First-principles data

Rb2TeCl4I2 [I4/m, tetragonal]; AM05 (remark: doubtful: it includes the strain energy of another functional's geometry); formation enthalpy: -1.12 eV atom⁻¹
Ta8W [I4/mmm, tetragonal], neutral W-on-Ta antisite (14-fold site), periodic cell with 27 atoms; HSE06; DOS near E_F (about ±0.4 eV): 0.948 states/eV per atom
BeCu2SnTe4 [I-4]; HSE06; computed largest E_g near the Fermi energy: 0.911 eV; computed electronic gap between occupied and empty levels: 0.911 eV
SnAu(110) slab [Pm-3m, cubic], d_slab = 7.4 Å; HSE06; DOS near E_F (about ±0.2 eV): 0.286 states/eV per atom